At the r2SCAN level, an O atom (bonded to 3 In and 1 Zn; 3.77 Å from the defect) at an O vacancy with one H 3.4 Å away (charge -1; as H on metal; the missing O was bonded to 3 In and 1 Zn; the metals nearest to the vacant site are In at 1.7 Å, Zn at 2.0 Å, Zn at 2.2 Å, Zn at 2.7 Å and Zn at 3.0 Å) in amorphous oxide of In and Zn in the atomic ratio 1:3 (remark: not checked against measurements; a learned potential made the glass; it may ionize in a larger cell; metals trap two of the electrons, and in HSE06 such forms are almost never as stable as charge +1; without the cell's charged background, about 0.2 eV higher per unit of positive charge; with the core hole its sign may differ) shows an initial-state O 1s binding-energy shift (relative to its element's mean in the defect-free film) of 0.12 eV and an initial-state O 1s binding-energy shift (relative to the same atom without the defect) of 0.15 eV.

At the r2SCAN level, an O atom (bonded to 2 In and 2 Ga; 3.00 Å from the defect) at an O vacancy holding one H (charge -1; as H on metal; the missing O was bonded to 2 In and 1 Ga; nearest metals Ga at 1.9 Å, In at 2.1 Å, In at 2.3 Å, In at 3.2 Å and Ga at 3.3 Å) in amorphous oxide of In and Ga in the atomic ratio 2:1 (remark: not checked against measurements; a learned potential made the glass; metals trap two of the electrons, and in HSE06 such forms are almost never as stable as charge +1; without the cell's charged background, about 0.2 eV higher per unit of positive charge; with the core hole its sign may differ) shows an initial-state O 1s binding-energy shift (relative to its element's mean in the defect-free film) of -0.03 eV and an initial-state O 1s binding-energy shift (relative to the same atom without the defect) of -0.27 eV.

According to r2SCAN, an O atom (bonded to 2 Ga and 1 Zn; 2.20 Å from the defect) at an O vacancy (charge 0; the missing O was bonded to 2 Ga and 1 Zn; nearest metals Ga at 1.6 Å, Zn at 1.8 Å, Ga at 2.3 Å, Ga at 2.5 Å and Zn at 3.4 Å) in amorphous Ga-Zn oxide (Ga:Zn = 2:1) (remark: not checked against measurements; a learned potential made the glass; with the core hole its sign may differ) has an initial-state O 1s binding-energy shift (relative to its element's mean in the defect-free film) of 0.03 eV and an initial-state O 1s binding-energy shift (relative to the same atom without the defect) of 0.65 eV.

At the r2SCAN level, an O atom (bonded to 2 In and 3 Zn; 3.66 Å from the defect) at interstitial H (charge -1; as a hydroxyl; nearest metals Zn at 2.5 Å, Zn at 2.5 Å, Zn at 2.6 Å, Zn at 2.7 Å and In at 2.9 Å) in amorphous In-Zn oxide (In:Zn = 1:5) (remark: not checked against measurements; a learned potential made the glass; it may ionize in a larger cell; metals trap two of the electrons, and in HSE06 such forms are almost never as stable as charge +1; includes a lasting rearrangement of the glass; without the cell's charged background, about 0.2 eV higher per unit of positive charge; with the core hole its sign may differ) shows an initial-state O 1s binding-energy shift (relative to its element's mean in the defect-free film) of 0.02 eV and an initial-state O 1s binding-energy shift (relative to the same atom without the defect) of -0.01 eV.

According to r2SCAN, an O atom (bonded to 2 In and 1 Ga; 3.58 Å from the defect) at an O vacancy (charge 0; the missing O was bonded to 1 In and 2 Ga; nearest metals Ga at 1.5 Å, Ga at 1.7 Å, In at 2.7 Å, Ga at 3.3 Å and Zn at 3.6 Å) in amorphous indium gallium zinc oxide with an atomic ratio of In:Ga:Zn = 3:2:1 (remark: not checked against measurements; a learned potential made the glass; with the core hole its sign may differ) has an initial-state O 1s binding-energy shift (relative to its element's mean in the defect-free film) of -0.03 eV and an initial-state O 1s binding-energy shift (relative to the same atom without the defect) of -0.10 eV.

According to r2SCAN, an O atom (bonded to 2 Ga and 1 Zn; 3.58 Å from the defect) at an O vacancy (charge +2; the missing O was bonded to 3 Ga; nearest metals Ga at 2.2 Å, Ga at 2.4 Å, Ga at 2.5 Å, Ga at 2.5 Å and Ga at 2.8 Å) in amorphous oxide of Ga and Zn in the atomic ratio 5:1 (remark: not checked against measurements; a learned potential made the glass; includes a lasting rearrangement of the glass; without the cell's charged background, about 0.2 eV higher per unit of positive charge; with the core hole its sign may differ) has an initial-state O 1s binding-energy shift (relative to its element's mean in the defect-free film) of -0.25 eV and an initial-state O 1s binding-energy shift (relative to the same atom without the defect) of 0.07 eV.

According to r2SCAN, an O atom (of a hydroxyl; neighbours Zn at 1.96 Å (which has 4 O), Zn at 2.01 Å (4 O), Zn at 2.09 Å (4 O); H at 0.974 Å; 0.97 Å from the defect) at an O vacancy holding two H (charge +2; as one H on metal and a hydroxyl; the missing O was bonded to 2 Ga and 1 Zn; nearest metals Ga at 1.8 Å, Zn at 2.2 Å, Ga at 2.9 Å, Zn at 3.1 Å and Ga at 3.2 Å) in amorphous oxide of Ga and Zn in the atomic ratio 1:1 (remark: not checked against measurements; a learned potential made the glass; without the cell's charged background, about 0.2 eV higher per unit of positive charge; with the core hole its sign may differ) has an initial-state O 1s binding-energy shift (relative to its element's mean in the defect-free film) of 0.78 eV and an initial-state O 1s binding-energy shift (relative to the same atom without the defect) of 1.35 eV.

At the r2SCAN level, an O atom (bonded to 2 In and 1 Ga; 3.39 Å from the defect) at interstitial H (charge +1; as a hydroxyl; nearest metals In at 2.7 Å, In at 2.7 Å, In at 2.8 Å, Ga at 3.1 Å and In at 3.5 Å) in amorphous oxide of In and Ga in the atomic ratio 3:1 (remark: not checked against measurements; a learned potential made the glass; without the cell's charged background, about 0.2 eV higher per unit of positive charge; with the core hole its sign may differ) shows an initial-state O 1s binding-energy shift (relative to its element's mean in the defect-free film) of -0.05 eV and an initial-state O 1s binding-energy shift (relative to the same atom without the defect) of 0.02 eV.

At the r2SCAN level, an O atom (bonded to 3 In and 1 Ga; 3.21 Å from the defect) at interstitial H (charge -1; as H on metal; nearest metals In at 1.8 Å, Zn at 2.5 Å, Ga at 2.9 Å, In at 3.1 Å and Ga at 3.1 Å) in InGaZnO₄ (amorphous, quench rate = 3 K/ps) (remark: not checked against measurements; a learned potential made the glass; usually not the lowest form at this charge; includes a lasting rearrangement of the glass; without the cell's charged background, about 0.2 eV higher per unit of positive charge; with the core hole its sign may differ) shows an initial-state O 1s binding-energy shift (relative to its element's mean in the defect-free film) of 0.27 eV and an initial-state O 1s binding-energy shift (relative to the same atom without the defect) of -0.21 eV.

According to r2SCAN, an O atom (bonded to 3 Ga; 3.82 Å from the defect) at interstitial H (charge +1; as a hydroxyl; nearest metals Ga at 2.4 Å, Ga at 2.5 Å, Ga at 3.0 Å, Ga at 3.1 Å and Ga at 3.2 Å) in Ga₂O₃ in the amorphous state (remark: not checked against measurements; a learned potential made the glass; without the cell's charged background, about 0.2 eV higher per unit of positive charge; with the core hole its sign may differ) has an initial-state O 1s binding-energy shift (relative to its element's mean in the defect-free film) of 0.49 eV and an initial-state O 1s binding-energy shift (relative to the same atom without the defect) of -0.03 eV.

At the r2SCAN level, an O atom (bonded to 2 In and 2 Zn; 3.20 Å from the defect) at an O vacancy with one H 3.6 Å away (charge -1; as H on metal; the missing O was bonded to 1 In, 2 Ga and 1 Zn; the metals nearest to the vacant site are Ga at 1.3 Å, In at 1.7 Å, Zn at 2.7 Å, Ga at 3.1 Å and Zn at 3.3 Å) in amorphous indium gallium zinc oxide with an atomic ratio of In:Ga:Zn = 2:1:3 (remark: not checked against measurements; a learned potential made the glass; metals trap two of the electrons, and in HSE06 such forms are almost never as stable as charge +1; without the cell's charged background, about 0.2 eV higher per unit of positive charge; with the core hole its sign may differ) shows an initial-state O 1s binding-energy shift (relative to its element's mean in the defect-free film) of 0.10 eV and an initial-state O 1s binding-energy shift (relative to the same atom without the defect) of -0.26 eV.

At the r2SCAN level, an O atom (bonded to 2 Ga and 1 Zn; 3.88 Å from the defect) at an O vacancy (charge 0; the missing O was bonded to 3 Ga; nearest metals Ga at 1.2 Å, Ga at 1.7 Å, Ga at 3.0 Å, Zn at 3.1 Å and Ga at 3.5 Å) in amorphous indium gallium zinc oxide with an atomic ratio of In:Ga:Zn = 1:4:1 (remark: not checked against measurements; a learned potential made the glass; with the core hole its sign may differ) shows an initial-state O 1s binding-energy shift (relative to its element's mean in the defect-free film) of -0.02 eV and an initial-state O 1s binding-energy shift (relative to the same atom without the defect) of -0.07 eV.